At the LAK ΔSCF on r2SCAN geometries level, an In atom (with a share of the trapped electrons; neighbours O at 2.07, 2.19 and 2.27 Å; nearest metal In at 3.05 Å; 4.07 Å from the defect) at interstitial H (charge -1; as a hydroxyl; nearest metals In at 2.6 Å, In at 2.7 Å, In at 2.8 Å, In at 2.8 Å and In at 2.9 Å) in am-In$_2$O$_3$ (remark: not checked against measurements; a learned potential made the glass; metals trap two of the electrons, and in HSE06 such forms are almost never as stable as charge +1; includes a lasting rearrangement of the glass; without the cell's charged background, about 0.2 eV higher per unit of positive charge) shows a core-electron binding energy shift ΔCEBE of In 3d from the In mean in the defect-free film of -0.19 eV.